## alpha-cristobalite SiO2 (101) surface carrying 4.9 × 10¹⁴ single silanols/cm², band of the Mo-Cl stretch of Cl bonded to Mo (one mode per cell) at the reacting site before the step O-MoCl3(OH)* + H2O → O-MoCl2(OH)2* + HCl (earlier: MoCl5 binds at O-H and loses Cl as HCl, then H2O replaces the grafted group's Cl with OH, releasing HCl), in-plane cell area of 1.6 nm²
PBEsol results
remark: not checked against measurements; less sure, as it couples to atoms that were held
IR band intensity per simulation cell (electric field along the surface normal): 41 km/mol

## (2×1)-reconstructed Si(100) surface with each dimer atom capped by a single H, band of the rock of CH3 bonded to Al (the lower in wavenumber of 2 such; 2 modes per cell) at the reacting site after the step Si-H* + AlMe3 → Si-AlMe2* + CH4, in-plane cell area of 1.2 nm²
PBEsol results
remark: not checked against measurements; the product may have lower forms; rough, from few k-points
sum of the two in-plane components of the infrared intensity per cell: 44 km/mol

## β-Si3N4(0001) with NH2 and NH coverages of 6.0 and 6.0 nm⁻², band of the N-H stretch of weakly hydrogen-bonded NH bonded to two Si (one mode per cell) at the reacting site after the step Ru(chd)(CO)3 → Ru(chd)(CO)2* + CO (chd = 1,3-cyclohexadiene), in-plane cell area of 1.5 nm²
r2SCAN+rVV10 results
remark: not checked against measurements; the product may have lower forms
IR band intensity per simulation cell (electric field along the surface normal): 6.5 km/mol

## a-InGaZnO4 surface at a coverage of 6.9 OH/nm², band of the bend of OH bonded to Ga (the lower in wavenumber of 2 such; one mode per cell) at the reacting site before the step O-H* + AlMe3 → O-AlMe2* + CH4, in-plane cell area of 1.2 nm²
PBEsol results
remark: not checked against measurements; one small patch, and a learned potential made the glass; rough, from few k-points
sum of the two in-plane components of the infrared intensity per cell: 87 km/mol

## Ru(0001) (clean), band of the Si-F stretch of F bonded to Si (the higher in wavenumber of 2 such; one mode per cell) at the reacting site before the step F* + SiF3* → SiF4 (earlier: SiF4 dissociates at its bond to F), in-plane cell area of 1.0 nm²
rev-vdW-DF2 results
remark: not checked against measurements
IR band intensity per simulation cell (electric field along the surface normal): 69 km/mol

## hydroxylated monoclinic HfO2(-111), with 2.3 terminal OH and 2.3 bridging OH per nm², band of the bend of OH bonded to three Hf (mixed with the antisymmetric Mo-O stretch of O bonded to Hf and Mo; motion of the slab's own bonds; the lower in wavenumber of 2 such; one mode per cell) at the reacting site after the step O-H* + O-MoO2Cl* → (O)2MoO2* + HCl (earlier: MoO2Cl2 binds at O-H and loses Cl as HCl), 1.3 nm² cell
r2SCAN+rVV10 results
remark: not checked against measurements; other bonds also changed, which the equation doesn't show; the product may have lower forms; less sure, as it couples to atoms that were held
IR band intensity per simulation cell (electric field along the surface normal): 0.7 km/mol